rhombohedral LaO$_{6}$Pb$_{2}$Ta in R3, R3-ordered, unlike-pair fraction 59% by DFT-PBEsol → energy of formation -2.3 eV per atom
orthorhombic arsenic sulfoiodide in Pnma, (001) biaxial strain, ε$_{∥}$ = +2%, ε$_{⊥}$ = 0 by rev-vdW-DF2 → energy relative to the unstrained cell 3.509 meV/atom, mean in-plane stress, positive in tension 1.043 GPa
trigonal PtSe$_{4}$Zr in P-3m1, (0001) biaxial strain, ε$_{∥}$ = +1.6%, ε$_{⊥}$ = 0 by PBE+D3(BJ) → mean distance to the nearest neighbour 2.616 Å, shortest distance from Pt to its first shell of neighbours 2.529 Å, longest distance from Pt to its first shell of neighbours 2.529 Å
β′-CuZn by DFT-PBE → lattice constant a 2.967 Å, density 8.199 g/cm³, mean distance to the nearest neighbour 2.569 Å [experimental value: a = 2.94 Å (β-brass, CsCl type, 298 K), density = 8.32 g/cm³ (zhanghengite, calculated from X-ray cell)]
BiRuO3 in R3m by DFT-HSE06 → largest spin moment on one atom 0.789 μB
P$_{2}$SeTe$_{2}$, 2D slab by LDA (VWN) → computed band gap 0.6 eV
tetragonal BiGeS$_{4}$Sb in I-4m2 by PET-MAD-S 1.6 (machine-learned potential) → volume 24 Å³ per atom
orthorhombic NbO$_{9}$Ru$_{2}$Sr$_{3}$ in Cmmm, (001) biaxial strain, ε$_{∥}$ = +2%, ε$_{⊥}$ = 0 by revPBE → density of states within about 0.4 eV of the Fermi level 0.375 states/eV per atom, spin polarisation near the Fermi level -33.38 %, largest spin moment on one atom 0.976 μB
CuAu-ordered AsGa$_{2}$Sb by MACE-MPA-0 (machine-learned potential) (remark: without LO-TO splitting) → top optical phonon 226 cm⁻¹
orthorhombic PdPt$_{3}$Si$_{2}$ in Amm2 by DFT (LDA) → density of states within about 0.4 eV of the Fermi level 0.185 states/eV per atom
orthorhombic MoO$_{4}$Sn in Cmmm by DFT-PBE → longest distance from Sn to its first shell of neighbours 2.111 Å
trigonal CrMoN$_{2}$ in P-3m1, under uniaxial strain of +2.25% in the [1-100] direction, other dimensions fixed by DFT-PBEsol → mean distance to the nearest neighbour 2.065 Å, shortest distance from N to its first shell of neighbours 2.034 Å, longest distance from N to its first shell of neighbours 2.167 Å
SSb$_{2}$SeTe, 2D slab, isotropic in-plane strain of +1.5% by DFT (LDA) → computed band gap 0.7 eV
trigonal Bi$_{2}$CrV in P-3m1, (0001) in-plane biaxial strain of +0.8% by DFT-PBE → net moment 1.2 μB per atom
rhombohedral AsBa$_{3}$O$_{8}$P in R3m, +1.5% strain applied along the [0001] axis by DFT-r2SCAN → mean electron mass 0.53 electron masses
trigonal AsGa$_{3}$InN$_{3}$ in P3m1, +2.4% strain applied along the [0001] axis by GFN1-xTB (tight binding) → volume 16 Å³ per atom
trigonal C$_{2}$PbSi in P3m1, lattice parameters set to SnSiC$_{2}$ values by DFT-PBE → mean distance to the nearest neighbour 1.972 Å, mean distance from the Pb site to its 4 nearest neighbours 2.161 Å
GeS$_{8}$Sn$_{3}$, 2D slab, uniaxial strain ε$_{xx}$ = +2%, x ∥ shortest lattice vector by DFT-r2SCAN → ionization potential 7.0 eV
trigonal Ge$_{3}$Si$_{3}$Sn$_{2}$ in P3m1 by DFT (LDA) (remark: without LO-TO splitting) → top optical phonon 437 cm⁻¹
rhombohedral GeMg$_{2}$O$_{6}$Sn in R3 by DFT-r2SCAN → hole mass (harmonic mean over directions) 2.049 m_e
orthorhombic AsPZn$_{3}$ in Cmme by PET-MAD-S 1.6 (machine-learned potential) → lowest optical phonon at the zone centre (negative if imaginary) -45.61 cm⁻¹
Sr2HfTiO6 in I4/m by LDA+U (remark: doubtful) → hole mass (harmonic mean over directions) 1.769 m_e
bismuth iodide, 2D slab by PBE+D3(BJ) → electron affinity 3.8 eV
trigonal GeO$_{4}$Si in P3, P3-ordered, unlike-pair fraction 50% by DFT-PBE → volume 17 Å³ per atom